{"formula": "ordered In0.4Sc0.6N", "sg": "R3m, no. 160", "case": "in the unit cell of Ga2Sc3N5", "xc": "GGA-PBEsol", "wavenumber of the lowest-lying optical phonon at the Brillouin zone centre (negative if imaginary) [cm⁻¹]": 38.10, "relative permittivity ε_r (electronic contribution, averaged over directions)": 6.783, "directionally averaged long-wavelength refractive index": 2.604, "Δn (n_e − n_o)": 0.048}
{"formula": "FeRhCoSi", "sg": "F-43m", "case": "-2% uniaxial strain along [001]", "xc": "HSE06 hybrid DFT", "wavenumber of the lowest-lying optical phonon at the Brillouin zone centre (negative if imaginary) [cm⁻¹]": 217.6}
{"formula": "ordered Hg0.2Zn0.8Te", "sg": "I-4m2, no. 119", "case": "+1.2% [100]/[001] shear strain", "xc": "Stillinger-Weber (force field)", "wavenumber of the lowest-lying optical phonon at the Brillouin zone centre (negative if imaginary) [cm⁻¹]": 36.14}
{"formula": "BeHgCd2S4", "sg": "R3m", "xc": "SevenNet-l3i5 (machine-learned potential)", "wavenumber of the lowest-lying optical phonon at the Brillouin zone centre (negative if imaginary) [cm⁻¹]": 24.08}
{"formula": "rubidium gold chloride (Rb2AuCl)", "sg": "Cmcm, no. 63", "case": "uniaxial strain ∥ [010]: +1.2%", "xc": "PET-OMAD-S (machine-learned potential)", "wavenumber of the lowest-lying optical phonon at the Brillouin zone centre (negative if imaginary) [cm⁻¹]": 21.42}
{"formula": "Ba2Bi2O5", "sg": "Ima2", "xc": "r2SCAN meta-GGA", "wavenumber of the lowest-lying optical phonon at the Brillouin zone centre (negative if imaginary) [cm⁻¹]": -101.8}
{"formula": "Sc-Hf-Ga compound ScHfGa6", "sg": "P4/mmm, no. 123", "xc": "PET-OMat-S (machine-learned potential)", "wavenumber of the lowest-lying optical phonon at the Brillouin zone centre (negative if imaginary) [cm⁻¹]": 75.69}
{"formula": "SnC2N4", "sg": "Pn-3m, no. 224", "xc": "GGA-PBEsol", "wavenumber of the lowest-lying optical phonon at the Brillouin zone centre (negative if imaginary) [cm⁻¹]": -140.2, "relative permittivity ε_r (electronic contribution, averaged over directions)": 2.312, "directionally averaged long-wavelength refractive index": 1.521, "Δn (n_e − n_o)": 0.000}
{"formula": "Ba2AlTaO6", "sg": "Fm-3m", "xc": "r2SCAN meta-GGA", "wavenumber of the lowest-lying optical phonon at the Brillouin zone centre (negative if imaginary) [cm⁻¹]": 140.8, "isotropic average of the lattice thermal conductivity tensor at 300 K [W/mK]": 8.727, "lattice thermal conductivity (κ_xx + κ_yy + κ_zz)/3 at 300 K with one isotope per element [W/mK]": 8.766}
{"formula": "ordered Al0.5In0.5SiS3", "sg": "Cm, no. 8", "case": "ε = +2.4% along [100], all other strain components zero", "xc": "rVV10", "wavenumber of the lowest-lying optical phonon at the Brillouin zone centre (negative if imaginary) [cm⁻¹]": 57.28}
{"formula": "ordered Sc0.125Ga0.375Al0.5N", "sg": "P3m1, no. 156", "xc": "GGA-PBEsol", "wavenumber of the lowest-lying optical phonon at the Brillouin zone centre (negative if imaginary) [cm⁻¹]": 56.52, "relative permittivity ε_r (electronic contribution, averaged over directions)": 5.402, "isotropic average of the lattice thermal conductivity tensor at 300 K [W/mK]": 88.56, "basal-plane (⊥ c) lattice thermal conductivity at T = 300 K [W/mK]": 114.4, "c-axis phonon thermal conductivity κ_ph at T = 300 K [W/mK]": 36.90, "lattice thermal conductivity (κ_xx + κ_yy + κ_zz)/3 at 300 K with one isotope per element [W/mK]": 92.88}
{"formula": "cesium potassium bismuth fluoride (CsK2BiF6)", "sg": "R3, no. 146", "case": "P = 6 GPa", "xc": "GGA-PBEsol", "wavenumber of the lowest-lying optical phonon at the Brillouin zone centre (negative if imaginary) [cm⁻¹]": 71.86, "relative permittivity ε_r (electronic contribution, averaged over directions)": 2.530, "directionally averaged long-wavelength refractive index": 1.591, "Δn (n_e − n_o)": -0.024}
{"formula": "PtPdTe3S", "sg": "P3m1, no. 156", "xc": "HSE06+D3(BJ)", "wavenumber of the lowest-lying optical phonon at the Brillouin zone centre (negative if imaginary) [cm⁻¹]": 55.68}
{"formula": "gold silicide (Au7Si)", "sg": "Fm-3m, no. 225", "xc": "HSE06 hybrid DFT", "wavenumber of the lowest-lying optical phonon at the Brillouin zone centre (negative if imaginary) [cm⁻¹]": -43.53}
{"formula": "ordered Mg0.4Zn0.6S0.2Te0.8", "sg": "R3m, no. 160", "case": "(11-20) plane strained biaxially by +1.5%", "xc": "r2SCAN meta-GGA", "wavenumber of the lowest-lying optical phonon at the Brillouin zone centre (negative if imaginary) [cm⁻¹]": 30.58, "relative permittivity ε_r (electronic contribution, averaged over directions)": 6.365, "directionally averaged long-wavelength refractive index": 2.523}
{"formula": "strontium copper germanide (SrCuGe)", "sg": "P63/mmc, no. 194", "xc": "GGA-PBEsol", "wavenumber of the lowest-lying optical phonon at the Brillouin zone centre (negative if imaginary) [cm⁻¹]": 68.89}
{"formula": "RbCu3SSe", "sg": "P3m1, no. 156", "case": "in the unit cell of CsCu3SSe", "xc": "GGA-PBEsol", "wavenumber of the lowest-lying optical phonon at the Brillouin zone centre (negative if imaginary) [cm⁻¹]": 52.61, "relative permittivity ε_r (electronic contribution, averaged over directions)": 5.387, "directionally averaged long-wavelength refractive index": 2.321}
{"formula": "scandium hafnium tin nitride (Sc3HfSn2N2)", "sg": "P3m1, no. 156", "xc": "MACE-MPA-0 (machine-learned potential)", "wavenumber of the lowest-lying optical phonon at the Brillouin zone centre (negative if imaginary) [cm⁻¹]": 60.28}
{"formula": "strontium tantalum oxide (Sr2Ta2O7)", "sg": "Cmcm, no. 63", "case": "P = 20 GPa", "xc": "r2SCAN meta-GGA", "wavenumber of the lowest-lying optical phonon at the Brillouin zone centre (negative if imaginary) [cm⁻¹]": -121.7, "relative permittivity ε_r (electronic contribution, averaged over directions)": 4.318, "directionally averaged long-wavelength refractive index": 2.078}
{"formula": "ordered Sn0.75Ge0.25S0.5Se1.5", "sg": "P3m1, no. 156", "case": "uniaxial strain ∥ [1-100]: -1.2%", "xc": "rVV10", "wavenumber of the lowest-lying optical phonon at the Brillouin zone centre (negative if imaginary) [cm⁻¹]": 15.96}
{"formula": "ordered In0.5Ga0.25Al0.25Sb", "sg": "Cm, no. 8", "xc": "GGA-PBEsol", "wavenumber of the lowest-lying optical phonon at the Brillouin zone centre (negative if imaginary) [cm⁻¹]": 34.75}
{"formula": "cesium sodium calcium fluoride (Cs2NaCaF6)", "sg": "Fm-3m, no. 225", "case": "P = 6 GPa", "xc": "r2SCAN meta-GGA", "wavenumber of the lowest-lying optical phonon at the Brillouin zone centre (negative if imaginary) [cm⁻¹]": 74.65}
{"formula": "SiSSe", "sg": "Ima2", "case": "+2% biaxial strain in the (010) plane", "xc": "r²SCAN+D3(BJ)", "wavenumber of the lowest-lying optical phonon at the Brillouin zone centre (negative if imaginary) [cm⁻¹]": 61.38}
{"formula": "Li4CuNBrCl", "sg": "Imm2", "case": "-0.5% biaxial strain in the (010) plane", "xc": "r2SCAN meta-GGA", "wavenumber of the lowest-lying optical phonon at the Brillouin zone centre (negative if imaginary) [cm⁻¹]": 88.32, "relative permittivity ε_r (electronic contribution, averaged over directions)": 4.109, "directionally averaged long-wavelength refractive index": 2.027}
{"formula": "chalcopyrite ZnSiAs2", "case": "P = 3 GPa", "measured": "ZnSiAs2 (I-42d) at ambient pressure: thermal conductivity 0.14 W/(cm K), or 14 W/(m K) (300 K), thermal conductivity 14 W/(m K) (298 K)", "xc": "GGA-PBEsol", "wavenumber of the lowest-lying optical phonon at the Brillouin zone centre (negative if imaginary) [cm⁻¹]": 65.15, "isotropic average of the lattice thermal conductivity tensor at 300 K [W/mK]": 20.91, "basal-plane (⊥ c) lattice thermal conductivity at T = 300 K [W/mK]": 21.26, "c-axis phonon thermal conductivity κ_ph at T = 300 K [W/mK]": 20.20, "lattice thermal conductivity (κ_xx + κ_yy + κ_zz)/3 at 300 K with one isotope per element [W/mK]": 21.55}
{"formula": "MgPtIn", "sg": "F-43m", "xc": "DFT-LDA", "wavenumber of the lowest-lying optical phonon at the Brillouin zone centre (negative if imaginary) [cm⁻¹]": 147.2}
{"formula": "RuNbCN", "sg": "Amm2", "xc": "PET-OMat-S (machine-learned potential)", "wavenumber of the lowest-lying optical phonon at the Brillouin zone centre (negative if imaginary) [cm⁻¹]": -87.07}
{"formula": "Mg2Cd2ZnSe5", "sg": "Imm2", "xc": "HSE06 hybrid DFT", "wavenumber of the lowest-lying optical phonon at the Brillouin zone centre (negative if imaginary) [cm⁻¹]": 40.80}
{"formula": "ordered TaW0.5Mo0.5As2", "sg": "Amm2, no. 38", "xc": "GGA-PBEsol", "wavenumber of the lowest-lying optical phonon at the Brillouin zone centre (negative if imaginary) [cm⁻¹]": 78.72, "electron-phonon coupling constant λ": 0.217, "electron mean free path at 300 K [nm]": 9.749}
{"formula": "ordered Ba0.5Sr0.5SbO2Cl", "sg": "Amm2, no. 38", "xc": "HISS+SOC", "wavenumber of the lowest-lying optical phonon at the Brillouin zone centre (negative if imaginary) [cm⁻¹]": 89.47}
{"formula": "CO2", "sg": "C2/c, no. 15", "xc": "DFT-LDA", "wavenumber of the lowest-lying optical phonon at the Brillouin zone centre (negative if imaginary) [cm⁻¹]": 45.85}
{"formula": "Cs4OBrI", "sg": "I4mm, no. 107", "xc": "r2SCAN meta-GGA", "wavenumber of the lowest-lying optical phonon at the Brillouin zone centre (negative if imaginary) [cm⁻¹]": 18.36}